Calculated properties

Boltzmann transport at a constant relaxation time (r2SCAN's bands fitted to HSE06's, with spin-orbit coupling) predicts that Au3InO6 (C2/m) (temperature: 900, bands: hse06, doping: 19) has a Seebeck coefficient with 10¹⁹ electrons per cm³ at 900 K from the bands alone of -536 μV/K, a conductivity mass with 10¹⁹ electrons per cm³ at 900 K of 1.12 mₑ, a complexity factor with 10¹⁹ electrons per cm³ at 900 K of 2.7, a peak power factor with electrons at 900 K for 10 fs of 51.2 μW/(cm K²), a peak power factor with electrons at 900 K for 10 fs along the best axis of 76.5 μW/(cm K²) and a ratio of the best axis's peak power factor with electrons at 900 K to the worst axis's at that doping of 5.7.